When a surface Mo atom (bonded to 10 Mo, and to 2 C of the adsorbate; 0.1 Å above the adsorbate-free surface's top heavy atom; one of 3 alike) beside the adsorbed product of the step CoCp2 → Co(C5H5)* + C5H5* on bare Mo(110) (coverage 0.89 per nm²) is calculated with r2SCAN on r2SCAN+rVV10 geometries (remark: the product may have lower forms), the ground-state Bader charge of Mo is 0.19 e, the Bader charge of Mo with the core hole (hole charge included) is -0.26 e and the spread of the Mo 3d5/2 initial-state shifts across like atoms (highest minus lowest) is 0.22 eV.